Within r2SCAN on HSE06 geometries, a W_Hf-Sn_Hf pair in baddeleyite-type HfO2 (charge -2, spin 1, about C1 symmetry, nucleus: Hf with 7 O at 2.06 to 2.26 Å, 3.39 Å from the atom with the most spin) (remark: hardly checked against measurements for such a metal; the isotropic part lacks core polarization) is found to have an isotropic ¹⁷⁷Hf hyperfine coupling a of 6.94 MHz and an axial ¹⁷⁷Hf hyperfine coupling b (A∥ = a + 2b) of -0.21 MHz.